Calculated properties

## Zr$_4$RhCu [Cmmm]
GGA-PBEsol results
E$_f$: -0.35 eV atom⁻¹